Calculated properties

## orthorhombic TiTaO4 (Cmmm), at 15 GPa
PW91 results
density of states N(E) averaged over approximately E_F ± 0.2 eV: 0.576 states/eV per atom

## triclinic SiO2 (P1)
LDA results
remark: doubtful
hole effective mass (harmonic mean over directions): 4.611 m_e

## Mg2ZnO3 (P3m1), -2.4% biaxial strain in the (0001) plane
r²SCAN results
m_e*: 0.34 m_e

## monoclinic HfWO4 (P21)
PET-MAD-S 1.6 (machine-learned potential) results
bulk modulus B: 202 GPa

## hexagonal CdZnS2 (P-6m2)
rVV10 results
ΔH_f: -0.52 eV/atom

## hexagonal Au2Al (P63/mmc)
PBEsol results
V/N: 16.3 Å³ per atom

## trigonal Si3As4 (P31c), -1.2% biaxial strain in the (0001) plane
PBEsol results
E(ε) − E(0): 2.153 meV per atom
half-trace of the in-plane stress tensor (compression negative): -1.266 GPa

## orthorhombic SnSiO4 (Cmmm), +0.8% uniaxial strain along [100]
PBEsol results
largest Si–ligand distance in the first coordination shell: 1.861 Å
avg. transverse strain ε_T: -0.168 %

## Ge5C7 (P3m1), -2% biaxial strain in the (0001) plane
r2SCAN+SOC results
density of states N(E) averaged over approximately E_F ± 0.4 eV: 0.138 states/eV per atom

## InAl3O6 (Cm), -1.5% biaxial strain in the (100) plane
PBEsol results
unit cell dimension a: 12.42 Å
unit-cell parameter b: 3.001 Å
c lattice constant: 5.738 Å
density ρ: 4.633 g/cm^3
average nearest-neighbour interatomic distance: 1.813 Å
minimum distance from Al to its nearest neighbors: 1.744 Å

## kesterite Cu2ZnSnSe4 (I-4), -1.5% uniaxial strain along [001]
PBE results
E(ε) − E(0): 0.753 meV per atom
uniaxial stress σ (positive in tension): -0.622 GPa

## cubic Laves phase HfNi2
LDA results
density of states N(E) averaged over approximately E_F ± 0.2 eV: 0.653 states/eV per atom